[r2SCAN+SOC] CdInF3 (space group C2/m): spin splitting ΔE_VB = 0.00 meV, spin-splitting coefficient α_VB = 0.00 eV Å, spin splitting of the conduction band = 0.00 meV, CB spin-splitting coefficient α = 0.00 eV Å
[r2SCAN+SOC] SrY2S4 (space group Pnma): spin splitting ΔE_VB = 0.00 meV, spin-splitting coefficient α_VB = 0.00 eV Å, spin splitting of the conduction band = 0.00 meV, CB spin-splitting coefficient α = 0.00 eV Å
[r2SCAN+SOC] SrAg2F4 (space group C2/m): spin splitting ΔE_VB = 0.00 meV, spin-splitting coefficient α_VB = 0.00 eV Å, spin splitting of the conduction band = 0.00 meV, CB spin-splitting coefficient α = 0.00 eV Å
[r2SCAN+SOC] C12H6N4 (space group P2_1/c): spin splitting ΔE_VB = 0.00 meV, spin-splitting coefficient α_VB = 0.00 eV Å, spin splitting of the conduction band = 0.00 meV, CB spin-splitting coefficient α = 0.00 eV Å
[r2SCAN+SOC] K4BaF6 (space group R-3c): spin splitting ΔE_VB = 0.00 meV, spin-splitting coefficient α_VB = 0.00 eV Å, spin splitting of the conduction band = 0.00 meV, CB spin-splitting coefficient α = 0.00 eV Å
[r2SCAN+SOC] K2NaLaBr6 (space group P2_1/c): spin splitting ΔE_VB = 0.00 meV, spin-splitting coefficient α_VB = 0.00 eV Å, spin splitting of the conduction band = 0.00 meV, CB spin-splitting coefficient α = 0.00 eV Å
[r2SCAN+SOC] Cu2SnCl6 (space group R3): spin splitting ΔE_VB = 18 meV, spin-splitting coefficient α_VB = 0.06 eV Å, spin splitting of the conduction band = 0.00 meV
[r2SCAN+SOC] Sr2YGaTe5 (space group Cmc2_1): spin splitting ΔE_VB = 0.00 meV, spin-splitting coefficient α_VB = 0.11 eV Å, spin splitting of the conduction band = 14 meV, CB spin-splitting coefficient α = 0.71 eV Å
[r2SCAN+SOC] Al4TiO8 (space group C2/m): spin splitting ΔE_VB = 0.00 meV, spin-splitting coefficient α_VB = 0.00 eV Å, spin splitting of the conduction band = 0.00 meV, CB spin-splitting coefficient α = 0.00 eV Å
[r2SCAN+SOC] BaMg(SeO4)2 (space group R-3): spin splitting ΔE_VB = 0.00 meV, spin-splitting coefficient α_VB = 0.00 eV Å, spin splitting of the conduction band = 0.00 meV, CB spin-splitting coefficient α = 0.00 eV Å
[r2SCAN+SOC] BiAlO3 (space group Pcca): spin splitting ΔE_VB = 0.00 meV, spin-splitting coefficient α_VB = 0.00 eV Å, spin splitting of the conduction band = 0.00 meV, CB spin-splitting coefficient α = 0.00 eV Å
[r2SCAN+SOC] sainfeldite (Ca5(HAsO4)2(AsO4)2·4H2O): spin splitting ΔE_VB = 0.00 meV, spin-splitting coefficient α_VB = 0.00 eV Å, spin splitting of the conduction band = 0.00 meV, CB spin-splitting coefficient α = 0.00 eV Å
[r2SCAN+SOC] RbNiIO6 (space group P312): spin splitting ΔE_VB = 62 meV, spin splitting of the conduction band = 9 meV
[r2SCAN+SOC] ZnSbF5 (space group P21/c): spin splitting ΔE_VB = 0.00 meV, spin-splitting coefficient α_VB = 0.00 eV Å, spin splitting of the conduction band = 0.00 meV, CB spin-splitting coefficient α = 0.00 eV Å
[r2SCAN+SOC] K2ZrS4 (space group Pbca): spin splitting ΔE_VB = 0.00 meV, spin-splitting coefficient α_VB = 0.00 eV Å, spin splitting of the conduction band = 0.00 meV, CB spin-splitting coefficient α = 0.00 eV Å
[r2SCAN+SOC] ilmenite-type LiAsO3: spin splitting ΔE_VB = 0.00 meV, spin-splitting coefficient α_VB = 0.00 eV Å, spin splitting of the conduction band = 0.00 meV, CB spin-splitting coefficient α = 0.00 eV Å
[r2SCAN+SOC] C10H8N4O2 (space group P2_1/c): spin splitting ΔE_VB = 0.00 meV, spin-splitting coefficient α_VB = 0.00 eV Å, spin splitting of the conduction band = 0.00 meV, CB spin-splitting coefficient α = 0.00 eV Å
[r2SCAN+SOC] C9H10ClNO3 (space group Cc): spin splitting ΔE_VB = 0.00 meV, spin splitting of the conduction band = 0.00 meV
[r2SCAN+SOC] AgAlS2 (space group Pna2_1): spin splitting ΔE_VB = 34 meV, spin splitting of the conduction band = 0.00 meV
[r2SCAN+SOC] Tl2AgCuCl4 (space group I-42m): spin splitting ΔE_VB = 3 meV, spin-splitting coefficient α_VB = 0.05 eV Å, spin splitting of the conduction band = 11 meV, CB spin-splitting coefficient α = 0.23 eV Å
[r2SCAN+SOC] SnSeS (space group P63mc): spin splitting ΔE_VB = 0.00 meV, spin splitting of the conduction band = 0.00 meV, CB spin-splitting coefficient α = 0.14 eV Å
[r2SCAN+SOC] C3H5N5 (space group P2_1/c): spin splitting ΔE_VB = 0.00 meV, spin-splitting coefficient α_VB = 0.00 eV Å, spin splitting of the conduction band = 0.00 meV, CB spin-splitting coefficient α = 0.00 eV Å
[r2SCAN+SOC] Ba2CdP2 (space group Cmc2_1): spin splitting ΔE_VB = 0.00 meV, spin-splitting coefficient α_VB = 0.05 eV Å, spin splitting of the conduction band = 0.00 meV
[r2SCAN+SOC] K2NbOF5 (space group I4): spin splitting ΔE_VB = 2 meV, spin splitting of the conduction band = 0.00 meV
[r2SCAN+SOC] La2GeBrCl (space group P3m1): spin splitting ΔE_VB = 0.00 meV, spin splitting of the conduction band = 0.00 meV, CB spin-splitting coefficient α = 0.06 eV Å
[r2SCAN+SOC] LiTaO3 (space group P4mm): spin splitting ΔE_VB = 0.00 meV, spin splitting of the conduction band = 0.00 meV
[r2SCAN+SOC] Ag2HgSeCl2 (space group Cmc2_1): spin splitting ΔE_VB = 9 meV, spin splitting of the conduction band = 0.00 meV
[r2SCAN+SOC] CsMoSbO6 (space group Ima2): spin splitting ΔE_VB = 0.00 meV, spin splitting of the conduction band = 30 meV, CB spin-splitting coefficient α = 0.22 eV Å
[r2SCAN+SOC] Cs2MgCdAs2 (space group P-4m2): spin splitting ΔE_VB = 0.00 meV, spin splitting of the conduction band = 0.00 meV
[r2SCAN+SOC] C14H8S4 (space group Cc): spin splitting ΔE_VB = 1 meV, spin splitting of the conduction band = 2 meV
[r2SCAN+SOC] NaSrCuS2 (space group P2/c): spin splitting ΔE_VB = 0.00 meV, spin-splitting coefficient α_VB = 0.00 eV Å, spin splitting of the conduction band = 0.00 meV, CB spin-splitting coefficient α = 0.00 eV Å
[r2SCAN+SOC] Hg3ZrS2Cl6 (space group P-3m1): spin splitting ΔE_VB = 0.00 meV, spin-splitting coefficient α_VB = 0.00 eV Å, spin splitting of the conduction band = 0.00 meV, CB spin-splitting coefficient α = 0.00 eV Å